DFT results

- bare a-InGaZnO₄ surface, O atom (bonded to C, and to Zn of the surface) of intact adsorbed HCOOH, surface concentration Γ = 0.86 nm⁻²: r²SCAN ΔSCF on r²SCAN+rVV10 geometries (remark: not checked against measurements; one small patch, and a learned potential made the glass; at best metastable, as a reacted form is lower; less sure, as electrons probably drifted into a level that the hole pulls down) O 1s binding energy minus that of O bonded to C in gaseous HCOOH 0.08 eV, final-state relaxation contribution to the O 1s chemical shift from oxygen bonded to carbon in the free HCOOH molecule -1.78 eV